Calculated properties

bare Cu(111), O atom (in C4O4W; bonded to C; one of 4 alike) of the adsorbed product of the step W(CO)5* → W(CO)4* + CO* (earlier: W(CO)6 dissociates at its bond to CO), coverage 1.14 per nm² by r2SCAN+rVV10 (remark: the product may have lower forms) -> O-C bond distance 1.16 angstrom, height along the surface normal, measured from the adsorbate-free slab's topmost heavy atom 3.0 angstrom
bare cubic TaN(100), distorted, O atom (in CH3O; bonded to C, and to Ta of the surface) of reacted SiMe3(OMe) (split into C3H9Si (on N) and CH3O (on Ta)), coverage 0.65 per nm² by r2SCAN+rVV10 (remark: the thin slab distorts; the surface is metastable, as it has a lower form; other products may be lower) -> O-C bond distance 1.39 angstrom, adsorbate–surface O–Ta bond length 1.95 angstrom, height along the surface normal, measured from the adsorbate-free slab's topmost heavy atom 1.5 angstrom
fluorinated monoclinic HfO2(001), with 7.6 bridging F per nm², O atom (bonded to C, and to Hf of the surface; accepting an H bond from O) of intact adsorbed acetylacetone (enol), coverage 0.95 per nm² by r2SCAN+rVV10 (remark: one of several forms of this termination; the surface is metastable, as it has a lower form) -> O-C bond distance 1.28 angstrom, adsorbate–surface O–Hf bond length 2.20 angstrom, hydrogen-bond distance to the H of the donor O–H group 1.64 angstrom, height along the surface normal, measured from the adsorbate-free slab's topmost heavy atom 1.0 angstrom
NiSi(010) (clean surface, Pnma indexing, b = shortest axis), O atom (bonded to C and Si; one of 2 alike) of intact adsorbed Si(OEt)4, θ = 0.44 nm⁻² by r2SCAN+rVV10 (remark: the thin slab distorts; the surface is metastable, as it has a lower form) -> O-C bond distance 1.44 angstrom, O-Si bond distance 1.61 angstrom, height along the surface normal, measured from the adsorbate-free slab's topmost heavy atom 4.2 angstrom